Calculated properties

Q: What does DFT (r2SCAN) give for a neutral vacant Ag site (Va_{Ag}) (next to 11 Ag and 1 P) in Ag₈P [I4/mmm, #139] (calculated in a cell of 27 atoms)?
A: The mean outward relaxation of the nearest neighbours around the defect is -0.054 Å and the max. displacement of host atoms is 0.235 Å.

Task: estimate the vdW-DF2 result for a neutral As vacancy (next to 3 Al and 1 In) in In4Al3P4As3 [P1] (28-atom cell, from the pure elements).
Answer: formation energy E_f 3.1 eV

Q: What does r2SCAN+rVV10 give for ZnMoF₆ [C2/m, #12]?
A: The computed VBM–CBM gap is 0.5 eV.

Q: What does DFT (LDA) give for a neutral Br vacancy in Sb4O5Br2 [P21/c] (44-atom cell)?
A: The total magnetic moment per cell is 1 μ_B and the highest spin magnetic moment among all atomic sites is 0.639 μ_B.

Task: estimate the GW (G0W0@r2SCAN) result for a (112̄0) slab of LaTlSeTe [R3m, #160] (slab thickness = 8.9 Å).
Answer: computed VBM–CBM gap 3.1 eV

Task: estimate the DFT (LDA) result for the (001) surface of Cs2TlVSe4 [I-42m] (11.5 Å film).
Answer: IP 4.8 eV

Q: What does DFT (PBEsol) give for a neutral Al-on-Mg antisite in MgGa2Al2 [I4/mmm] (45-atom cell, from the pure elements)?
A: The formation energy E_f is 0.9 eV.

Q: What does hybrid DFT (HSE06) give for a (112̄0) slab of CdZn₂S₂Se [R3m, #160] (slab thickness = 3.9 Å)?
A: The surface energy σ is 0.2 J/m2.

Task: estimate the hybrid DFT (HSE06) result for a (112̄0) slab of Mg₄IrPtAl₂ [P6̄m2, #187] (slab thickness = 6.5 Å) (remark: doubtful: it includes the strain energy of another functional's geometry).
Answer: surface energy σ 1.4 J/m2

Q: What does optB88-vdW give for a neutral vacant F site (Va_{F}) (site 6 of 6) in a sheet of MnTa₂F₁₂ (calculated in a cell of 30 atoms)?
A: The electron affinity (EA) is 4.5 eV.

Task: estimate the DFT (LDA) result for Pb₂OF₂ [P4₂/nmc, #137] (remark: doubtful: it includes the strain energy of another functional's geometry).
Answer: enthalpy of formation -1.9 eV per atom

Task: estimate the DFT (PBEsol) result for UWN₄ [P4/mmm, #123].
Answer: mean atomic volume 11 Å^3/atom

Task: estimate the DFT (r2SCAN) result for the (100) surface of CoPd5 [Cmmm] (3.8 Å film).
Answer: workfunction 4.8 eV

Task: estimate the PET-OMat-S (machine-learned potential) result for Cd4HgS3Te2 [Cm].
Answer: lowest zone-center optical phonon frequency (negative if imaginary) 23.05 cm-1

Q: What does vdW-DF3-opt2 give for Ti₄MoBi [C2/m, #12]?
A: The density of states within about 0.4 eV of the Fermi energy is 0.912 states/eV per atom.

Task: estimate the DFT (PBEsol) result for Pb₅SnS₃Se₃ [P3m1, #156].
Answer: Voigt–Reuss–Hill shear modulus 30.97 GPa, polycrystalline Young's modulus (Hill) 78.29 GPa, C11 94.96 GPa, C12 28.11 GPa and C13 43.02 GPa